1. monoclinic HfO2 in P2_1/c, monoclinic, Ba_Hf–W_Hf complex, charge -1, spin 1/2, about C1 symmetry, nucleus: Hf with 7 O at 2.04 to 2.30 Å, 3.4 Å from the atom with the most spin: r2SCAN on HSE06 geometries (remark: hardly checked against measurements for such a metal; the isotropic part lacks core polarization) ¹⁷⁷Hf isotropic hyperfine parameter a_iso 26.0 MHz, ¹⁷⁷Hf dipolar HFC A_dip (A∥ = A_iso + 2A_dip) 0.95 MHz